{"formula": "ordered Mg0.75Cd0.25Se", "sg": "P-43m", "case": "As(Se), substituted fraction x = 1/16", "xc": "optB88-vdW", "calculated largest eigenvalue gap in the neighborhood of the Fermi level [eV]": 1.597, "calculated HOMO-LUMO gap [eV]": 0.000}
{"formula": "ZrSn2S4Se2", "sg": "C2/m", "case": "I(Se), substituted fraction x = 1/12", "xc": "AK13", "calculated largest eigenvalue gap in the neighborhood of the Fermi level [eV]": 1.109, "calculated HOMO-LUMO gap [eV]": 0.000}
{"formula": "6H-zinc sulfide", "case": "Be(Zn) (site 2 of 3), substituted fraction x = 1/18", "xc": "DSH", "calculated largest eigenvalue gap in the neighborhood of the Fermi level [eV]": 4.063, "calculated HOMO-LUMO gap [eV]": 4.063, "observed": "undoped ZnS (6H, P63mc): band gap 3.84 eV"}
{"formula": "Ga7AlN6P2", "sg": "Cm", "xc": "r2SCAN+SOC", "calculated largest eigenvalue gap in the neighborhood of the Fermi level [eV]": 0.231, "calculated HOMO-LUMO gap [eV]": 0.231}